Task: estimate the transition-state theory on rev-vdW-DF2//r2SCAN+rVV10 result for the reaction O-H* + InCp → O-In* + CpH (InCp = (cyclopentadienyl)indium) at a full inhibitor layer of (dimethylamino)trimethylsilane (bound by SiMe3(NMe2) + H* → SiC3H9* + C2H7N; 2.8 per nm²), less one molecule per cell, on amorphous SiO2 with 4.1 OH per nm² (1.45 nm² cell, gas at 10 Pa) (remark: not checked against measurements; one patch of a glass that a learned potential made; the slab has a lower form; with estimated vibrations).
Answer: Arrhenius activation energy of the reaction from the adsorbed state at 250 °C 0.73 eV, common logarithm of the forward reaction rate coefficient (per second, from the adsorbed state) at 250 °C 5.8, log10 of the rate constant of the reverse reaction in s⁻¹ at 250 °C 7.7, E$_a$ for desorption of the gaseous product (Arrhenius, 250 °C) 0.38 eV, log10 of the desorption rate constant of the gaseous product in s⁻¹ at 250 °C 12.1 and log10 of the probability of reaction per gas-surface collision at 250 °C -6.2

Q: What does transition-state theory on ωB97M-V//r2SCAN+rVV10 give for the reaction iPrOH → OiPr* + H* (by O-H scission, opening one of the surface's Si-N bonds; iPrOH = isopropanol) on amorphous Si$_3$N$_4$, surface groups: 4.3 NH$_2$/nm² + 4.3 NH/nm² (cell footprint 1.16 nm², gas pressure set to 10 Pa) (remark: r2SCAN+rVV10 missed its lab check on sticking probabilities; its edge-sharing tetrahedra may be unusually reactive; one patch of a glass that a learned potential made; the slab has a lower form)?
A: The Arrhenius activation energy of the reaction from the adsorbed state at 250 °C is 1.34 eV, the common logarithm of the forward reaction rate coefficient (per second, from the adsorbed state) at 250 °C is -1.2, the log10 of the rate constant of the reverse reaction in s⁻¹ at 250 °C is -3.0 and the log10 of the one-way (forward) rate per site in s⁻¹ at 250 °C, with no reverse reaction is -6.0.